r2SCAN+rVV10 predicts that TaBr5 on α-cristobalite SiO2(101) with 4.9 single silanols per nm² (coverage 0.61 per nm², intact) has a shortest interfacial Ta-O bond, adsorbate Ta to substrate O of 2.33 angstrom, a closest H···Br hydrogen-bonding contact, surface O-H as donor of 2.48 angstrom and a largest Br-Ta bond length change upon adsorption of -0.074 angstrom.

r²SCAN gives F_O in low-density a-InGaZnO4 (5.24 g/cm³) (at an O site originally bonded to Ga at 1.87 Å, In at 2.11 Å, In at 2.15 Å) (remark: a learned potential made the glass; not checked against measurements; one site in one model) a reaction energy Er for occupying the vacant O site from ½F2 (charge state going from 0 to +1, electron chemical potential at the CBM, negative if downhill) of -4.23 eV and a reaction energy Er for occupying the vacant O site from ½F2 (charge state going from +2 to +1, electron chemical potential at the CBM, negative if downhill) of -4.39 eV.

LAK on r2SCAN geometries predicts that a Zn atom (bonded to 4 O; 3.36 Å from the defect) at interstitial H (charge +1; as a hydroxyl; nearest metals Zn at 2.5 Å, Zn at 2.7 Å, Zn at 2.8 Å, Ga at 2.8 Å and Ga at 3.1 Å) in amorphous gallium-zinc oxide (1:2 Ga:Zn) (remark: such values missed their lab check; a learned potential made the glass; includes a lasting rearrangement of the glass) has a C_Q (e²qQ/h) of ⁶⁷Zn of -21.4 MHz.

PBE0-D3(BJ)//ωB97X-D3(BJ) gives electron-impact cracking of CF3CF=CHF gas to F⁺ + CF3CFCH + 2e⁻ (parent molecule: (Z)-1,2,3,3,3-pentafluoropropene) a thermodynamic threshold (T = 0 K) of 22.59 eV.